Simulation summary

InGaP2 (Cm), (010) surface, 10.0 Å film / r2SCAN+SOC / ionization energy: 5.46 eV
Rb5H3Cl2 (C2/m), (010) surface, 6.5 Å film / PBEsol (remark: doubtful: the cells may differ in a second way, such as a distortion that only some of them made, so their differences needn't come from the stated change) / ionization energy: 3.43 eV